Computed values

Pm-3m CsPbBr3 (110)/F-43m InP (110) interface | r2SCAN+rVV10 with HSE06 band edges | valence band offset ΔEv (positive if lower in InP): 0.0851 eV | conduction band offset ΔEc (positive if lower in InP): -0.275 eV